V2Al (I4/mmm) by DFT-PBEsol -> lowest optical phonon at the zone centre (negative if imaginary) 271.0 cm⁻¹
ordered K1.5Rb0.5S (P-4m2), at 0.5 GPa by DFT (LDA) -> volume 32 Å³/atom
Ba2O6SnTa (P4/mmm), +1.5% axial strain in the [110] direction by MACE-MPA-0 (machine-learned potential) -> volume 15 Å³/atom
ordered WSe1.25S0.25Te0.5 (P1) by r2SCAN+D3(BJ) -> density 9.093 g/cm³, mean distance to the nearest neighbour 2.518 Å, lattice constant a 6.675 Å, lattice constant b 6.675 Å, lattice constant c 6.982 Å, mean distance from S to its 3 nearest neighbours 2.414 Å